DFT results

formula, symmetry, system, theory, remark, isotropic hyperfine coupling constant of ¹⁷⁷Hf [MHz], ¹⁷⁷Hf anisotropic hyperfine parameter b (A∥ = a + 2b) [MHz]
ferroelectric orthorhombic HfO2, -, "(Zr_Hf–N_O) defect complex, charge 0, spin 1/2, on the O site with 3 Hf at a mean 2.10 Å, about C1 symmetry, nucleus: Hf with 6 O at 2.04 to 2.26 Å and 1 N at 2.18 Å, 2.18 Å from the atom with the most spin", hybrid DFT (HSE06), the electron may be partly the host's own; the isotropic part lacks core polarization, -20.9, -0.45
ordered Hf0.5Zr0.5O2, "Pc, No. 7", "(Ta_Hf–C_O) defect complex, polar orthorhombic phase, Hf and Zr in alternate (001) planes, charge 0, spin 1/2, on the O site with 2 Hf and 1 Zr at a mean 2.11 Å, about C1 symmetry, nucleus: Hf with 6 O at 2.05 to 2.25 Å and 1 C at 2.23 Å, 2.23 Å from the atom with the most spin", hybrid DFT (HSE06), hardly checked against measurements for such a metal; this charge is never the stable one; the isotropic part lacks core polarization, -11.5, 0.61
HfSiO4, I41/amd, "F on O's site next to Ti on Hf's site, charge -1, spin 1, about Cs symmetry, nucleus: Hf with 8 O at 2.10 to 2.31 Å, 3.55 Å from the atom with the most spin", DD-PBE0 on HSE06 geometries, hardly checked against measurements for such a metal; the isotropic part lacks core polarization, 6.14, -0.15
theta-Al2O3, -, "(V_Al–Hf_Al) defect complex, charge -1, spin 1/2, on the Al site with 4 O at a mean 1.77 Å and the Al site with 6 O at a mean 1.93 Å, about Cs symmetry, nucleus: Hf with 6 O at 1.98 to 2.17 Å, part of the defect, 6.58 Å from the atom with the most spin", PBEsol on HSE06 geometries, the isotropic part lacks core polarization, 0.03, 0.02
beta-Si3N4, P63/m, "Ge on Si's site next to Hf on Si's site, charge -1, spin 1/2, about C1 symmetry, nucleus: Hf with 5 N at 2.00 to 2.66 Å, part of the defect and with the most spin", PBEsol on HSE06 geometries, "hardly checked against measurements for such a metal; this charge is never the stable one; the orbital term is left out, and may be large; the isotropic part lacks core polarization", 37.2, 15.6
AlN, -, "(V_Al–Hf_Al) defect complex, charge -1, spin 1/2, about C1 symmetry, nucleus: Hf with 5 N at 1.93 to 2.54 Å, part of the defect, 4.3 Å from the atom with the most spin", DD-PBE0 on HSE06 geometries, the isotropic part lacks core polarization, -0.33, 0.13
alpha-quartz SiO2, "P3221, No. 154", "(N_O–Hf_Si) defect complex, charge +1, spin 1, about C1 symmetry, nucleus: Hf with 5 O at 1.88 to 2.86 Å and 1 N at 2.33 Å, part of the defect, 2.33 Å from the atom with the most spin", DD-PBE0 on HSE06 geometries, the isotropic part lacks core polarization, -22.7, -0.50